AlGaO3 (R3c), (11-20) face, 9.7 Å film by PBE+D4 → E_vac − E_VBM 7.01 eV